Calculated properties

Formula; Theory; Remark; Energy of the proposed path's top above the adsorbed reactant [eV]
reaction Mo(CH3)Cp2Cl* → MoCp2Cl* + CH3* on Mo(110); r2SCAN+rVV10//rev-vdW-DF2; "the same calculation in rev-vdW-DF2 missed its lab check; the barrier may be far too high, as the path may not begin at the reactant's lowest pose; no saddle was found on the path"; 0.51